Computed values

## InGaZnO4 (amorphous, quench rate = 270 K/ps), O atom (bonded to 1 In and 3 Zn at 1.89 to 2.14 Å), defect-free, quenched sample 4
LAK on r²SCAN geometries results
remark: such values missed their lab check; a learned potential made the glass; the sign means little, as η is near 1
electric quadrupole coupling constant C_Q of the O-17 nucleus: -1.33 MHz